When F on O's site in amorphous InGaZnO4 of low density (5.24 g/cm³) (mean over sites) is calculated with r2SCAN + transition-state theory (remark: a learned potential made the glass; not checked against measurements; a lower hop is often missed; one hop doesn't show how mobile it is), the log₁₀(k/s⁻¹) for the lowest-barrier F hop to another site, q = +1, 100 °C is -3.4, the log₁₀(k/s⁻¹) for the lowest-barrier F hop to another site, q = +1, 250 °C is 1.4 and the log₁₀(k/s⁻¹) for the lowest-barrier F hop to another site, q = +1, 400 °C is 4.0.